Computed values

r²SCAN+rVV10 predicts that an F atom (bonded to Zr of the surface) of reacted XeF2 (split into Xe (on Zr) and 2 × F (on Zr)) on clean m-ZrO2(-111) (0.75 nm⁻² coverage) (remark: other products may be lower) has a bond length F-Zr (to the surface) of 1.91 Å and a height above the adsorbate-free surface's top heavy atom of 1.5 Å.

r²SCAN+rVV10 gives an F atom (bonded to Zr; one of 4 alike) of gaseous zirconium tetrafluoride (ZrF4) (isolated molecule) a bond length F-Zr of 1.90 Å.